Computed values

## otherwise bare Si(001)-2×1 with one Sn atom in the nearest like top site that isn't bonded to the site, reaction H* + H* → H2(g) (recombinative desorption) at the two atoms of one dimer (Si-H and Si-H), 2.36 nm² cell
transition-state theory on rev-vdW-DF2//r²SCAN+rVV10 results
remark: r2SCAN+rVV10 missed its lab check on barriers
log10 of the rate constant of crossing the barrier in s⁻¹ (400 °C): -3.2
log10 of the rate constant of crossing the barrier in s⁻¹ (600 °C): 0.6
log10 of the rate constant of crossing the barrier in s⁻¹ (800 °C): 3.0
log10 of the rate constant of crossing the barrier in s⁻¹ (1000 °C): 4.7

## amorphous SiO₂ after drying, with 1.4 free OH/nm² and exposed, strained Si centers, C atom (in CO2; bonded to 2 O, and to O of the surface) of reacted CO2 (inserted into a surface Si-O bond), coverage 0.69 per nm²
r²SCAN on r²SCAN+rVV10 geometries results
remark: one small patch, and a learned potential made the glass; the surface is metastable, as it has a lower form; other products may be lower; less sure, as electrons probably drifted into a level that the hole pulls down
Bader charge of C (with the core hole, counting its charge): 1.03 e
adsorbate's gain of Bader electrons with the core hole (which overstates the charge transfer): 0.78

## freestanding HfO₂ membrane with (001) faces and 12 cation layers, derived from the polar oIII polymorph (Pca2_1), polar axis c, with 1 × (OH⁻ added on the positive face and H⁺ added on the negative face) per 26 Å² cell
r²SCAN+rVV10 results
remark: not checked against measurements; sensitive to the arrangement of H; the k-mesh can miss a band edge
electron affinity (from the bulk band edge, polarization's positive face): 2.14 eV
electron affinity (from the bulk band edge, polarization's negative face): 1.49 eV

## rupture of the silicon–oxygen bond of the low-k organosilicate model compound Si(CH₃)(OH)₂-OSiH₃ by H₂SO₄ in an aqueous medium, 3 further explicit waters, etchant at 1 mol/L, its parts already together, associative path
LC-ωPBE-D3(BJ)/SMD//B3LYP-D4 results
remark: this method missed its lab check; the change with temperature is unreliable
log10 of the Eyring rate per bond in s⁻¹ (80 °C, 1 mol/L of preassociated etchant): -0.6
log10 of the Eyring rate per bond in s⁻¹ (160 °C, 1 mol/L of preassociated etchant): 0.1

## δ-ZnCl₂(100) surface, ligand transfer Cl* + H(Me2amd) → Me2amd* + HCl (Me2amd = N,N'-dimethylacetamidinate), which hands Me2amd to a top Zn atom (originally bonded to 4 Cl), 1.82 nm² cell
ωB97M-V//r²SCAN+rVV10 results
remark: r2SCAN+rVV10 missed its lab check on barriers; a lower path may exist; no saddle was found; other bonds change too; the product has a lower form
activation barrier (from the adsorbed state): 2.82 eV

## H/Si(001)-(2×1) with one subsurface P atom under the active site, reaction Ge2H6(g) + H* → GeH3* + GeH4(g) (exchange with a surface group; the two bonds swap partners) at a surface Si atom, 2.36 nm² cell
transition-state theory on rev-vdW-DF2//r²SCAN+rVV10 results
remark: not checked against measurements; a lower path may exist; its electronic state is in doubt
log10 of the rate of crossing the barrier in s⁻¹ (from the gas at 1 Torr, per free site, 400 °C): -8.1
log10 of the rate of crossing the barrier in s⁻¹ (from the gas at 1 Torr, per free site, 600 °C): -5.4
log10 of the rate of crossing the barrier in s⁻¹ (from the gas at 1 Torr, per free site, 800 °C): -3.7
log10 of the rate of crossing the barrier in s⁻¹ (from the gas at 1 Torr, per free site, 1000 °C): -2.5
log10 of the rate constant of crossing the barrier in s⁻¹ (from the adsorbed state, 400 °C): 0.8
log10 of the rate constant of crossing the barrier in s⁻¹ (from the adsorbed state, 600 °C): 3.8

## the gas-phase reaction Al(CH3)2Cp → AlCp + C2H6
optB88-vdW//PBE0-D3(BJ) results
remark: not checked against measurements
reaction enthalpy at 298 K: 42.1 kJ/mol

## bare Si0.5Ge0.5(100), with buckled dimers (p(2×2))
HSE06//r²SCAN+rVV10 results
remark: one random arrangement of the alloy; a thin slab's edges, which may be those of its other face
valence band maximum relative to the vacuum level: -5.38 eV
conduction band minimum relative to the vacuum level: -4.62 eV